* sodium metaborate (NaBO2) in P21/c: DFT-HSE06 calculated minimum direct band gap 6.05 eV
* LiAu(OH)2 in Ibam: r2SCAN+D4 E_f -1.07 eV per atom